Q: What does DFT (PBEsol) give for a 2D sheet of BiSbOS2?
A: The E_mix (reference: Sb2OS2 and Bi2OS2 sheets of the same type) is 2.711 meV atom⁻¹.

Q: What does HSE06+D3(BJ) give for a 2D sheet of Bi3SbO2S4 (remark: doubtful: it includes the strain energy of another functional's geometry)?
A: The E_mix (reference: Sb2OS2 and Bi2OS2 sheets of the same type) is -22.48 meV atom⁻¹.